{"compound": "Cd3BeS2Te2", "space_group": "Cm", "method": "PBEsol", "effective mass of electrons [m_0]": 0.12}
{"compound": "Sn3Ge2C", "space_group": "I-4m2", "method": "SevenNet-0 (machine-learned potential)", "remark": "doubtful: it relaxed to a cell whose proportions differ from the given one's by over 8%", "elastic constant C44 [GPa]": 11.72, "isotropic Poisson ratio (VRH)": 0.412, "HV (empirical estimate) [GPa]": 1.683, "aggregate compressional wave velocity VP [km s⁻¹]": 3.584, "shear sound speed (polycrystalline) [km s⁻¹]": 1.383, "ΘD (elastic) [K]": 161.0}